Computed values

When Ti<sub>2</sub>NbVSi<sub>4</sub> (Pmmm) (+3% (001) biaxial strain, out-of-plane dimension fixed) is calculated with PBE, the average DOS within approximately ±0.2 eV of the Fermi level is 0.633 states/eV per atom, the strain energy is 22.41 meV/atom and the avg. in-plane stress (+ = tension) is 7.738 GPa.